Calculated properties

| compound | space group | method | electronic permittivity behind the polarons |
|---|---|---|---|
| Ca3PbS4 (calcium lead sulfide) | R-3m, rhombohedral | perturbation theory for the dielectric response (r²SCAN) | 5.66 |
| S (sulfur) | R-3, rhombohedral | perturbation theory for the dielectric response (r²SCAN) | 5.23 |
| Ti2SnO6 (titanium tin oxide) | P-31m, trigonal | perturbation theory for the dielectric response (r²SCAN) | 5.64 |
| HgCd2S3 (mercury cadmium sulfide) | Cc, monoclinic | perturbation theory for the dielectric response (r²SCAN) | 6.54 |
| 1T-platinum disulfide | P-3m1, trigonal | perturbation theory for the dielectric response (r²SCAN) | 14.92 |
| HgTe2O2F10 | C2/c | perturbation theory for the dielectric response (r²SCAN) | 2.37 |